| crystal | space group | functional | result |
|---|---|---|---|
| Li₂CdGeS₄ | I-4, no. 82 | DFT-r2SCAN | stabilisation energy of the self-trapped hole relative to the delocalised hole 0.22 eV; single-particle level of the hole polaron measured from the VBM 1.12 eV |
| Li₇Cd₅GaGe₃O₁₆ | P1, no. 1 | DFT-r2SCAN | atomic volume 12.1 Å3/atom |